Computed values

MgNiC2 (P4/nmm)
functional: PBEsol
lowest optical phonon at the zone centre (negative if imaginary): 97.68 cm⁻¹

WCoNi₆ (Fmmm, no. 69)
functional: EAM (force field)
volume: 11 Å³/atom

C₁₀H₁₂O₈ (P-1, no. 2), at 1 GPa
functional: r2SCAN+D3(BJ)
remark: doubtful
mean electron effective mass: 5.02 m_e

RhCo₄ (I4/m, no. 87)
functional: r2SCAN
calculated band gap: 0.0 eV

Li₃Dy (Fm-3m, no. 225), on the lattice of Mg3Dy
functional: rMS-RPBEl
net magnetic moment: 1.2 μB/atom

TiMn₂Ga₅ (I4/mmm, no. 139)
functional: PBEsol
calculated band gap: 0.0 eV

gamma-SeO₂ (Pmc2₁, no. 26), -3% biaxial strain in the (001) plane, other dimensions held
functional: r2SCAN+D3(BJ)
mean distance to the nearest neighbour: 1.691 Å
shortest distance from O to its first shell of neighbours: 1.637 Å
longest distance from O to its first shell of neighbours: 1.799 Å

Ti₂Cr₂C₃N (R-3m, no. 166)
functional: vdW-DF2
volume: 10 Å³/atom